DFT results

r2SCAN run on Sr₂Se₃O₈ (space group P-1) finished: single-crystal elastic constant C24 = 3.3 GPa, single-crystal elastic constant C25 = -4.3 GPa, single-crystal elastic constant C26 = 1.2 GPa, single-crystal elastic constant C34 = 2.2 GPa, single-crystal elastic constant C35 = -2.3 GPa, single-crystal elastic constant C36 = 2.2 GPa
HSE06 run on C₅H₁₀Cl₄N₃O₂P₃ (space group P-1) finished: calculated bandgap energy = 5.77 eV
r2SCAN run on Sn₂ZnAgCa (space group I-4m2) finished: mean atomic volume = 24.0 Å3/atom
r2SCAN run on scottyite (Cu₂BaSi₂O₇) finished: convex hull distance ΔE_hull = 6 meV per atom, atomization energy per atom = 5.62 eV/atom, volumetric mass density = 4.60 g/cm^3
r2SCAN run on L21 GaMnIr₂ finished: σ_abs/V for a small spherical nanoparticle in water at λ = 400–700 nm = 10 μm²/μm³, σ_abs/V for a small spherical nanoparticle in water at λ = 700–1350 nm = 5.8 μm²/μm³
r²SCAN+rVV10 run on CsTaSBr4 (space group C2) finished: calculated lowest direct energy gap with spin–orbit effects = 2.46 eV
r2SCAN run on Be₄RuMn (space group F-43m) finished: ω_p = 3.81 eV, √⟨v_F²⟩ = 4.53 ×10⁵ m/s, product of resistivity and mean free path = 17.6 ×10⁻¹⁶ Ω m², spin polarisation of the current = 87 %
r2SCAN run on Pd₂Mg₃Y₂ (space group C2/m) finished: K_0 = 68 GPa
r²SCAN+rVV10 run on magnesium molybdate (space group C2/c) finished: single-crystal elastic constant C44 = 35.7 GPa, single-crystal elastic constant C55 = 71.9 GPa, single-crystal elastic constant C66 = 37.4 GPa, single-crystal elastic constant C15 = 4.1 GPa, single-crystal elastic constant C25 = 3.4 GPa, single-crystal elastic constant C35 = -4.4 GPa
r²SCAN+rVV10 run on IrSF (space group R3m) finished: average electron effective mass = 2.20 m0
r2SCAN run on Sr₁₂Ba₁₇ (space group R3m) finished: net magnetic moment μ = 0.06 μB per atom
r2SCAN run on Pd9Bi2Sb (space group P4/mmm), 121Sb Mössbauer spectrum finished: chemical isomer shift of antimony with respect to InSb = 0.75 mm/s, Sb quadrupole coupling constant = 0.35 mm/s, electric field gradient V_zz at Sb = -0.80 ×10²¹ V/m², Sb quadrupolar asymmetry parameter η_Q = 0.00
r²SCAN + SOC run on Pb₂AgCsCl₆ (space group P1) finished: spin-splitting energy ΔE (VB) = 0.00 meV, coefficient α of the SOC-induced valence-band spin splitting = 0.07 eV Å, spin-orbit-induced spin splitting in the conduction band = 420 meV, spin-splitting coefficient α for conduction electrons = 1.7 eV Å
r2SCAN run on Bi₃In₁₂Zn (space group P4/mmm) finished: mean atoms-in-molecules (AIM) basin volume for Zn = 20.8 Å3, mean atoms-in-molecules (AIM) basin volume for In = 26.4 Å3, mean atoms-in-molecules (AIM) basin volume for Bi = 33.1 Å3
r2SCAN run on RhNi₁₂Co₃ (space group P4/mmm) finished: Co 3d PDOS at E_F (states/eV/Co atom) = 1.06, Ni 3d PDOS at E_F (states/eV/Ni atom) = 0.93, Rh 4d PDOS at E_F (states/eV/Rh atom) = 0.89
r²SCAN+U run on TlIn2UI6 (space group R3) finished: net magnetic moment μ = 0.30 μB per atom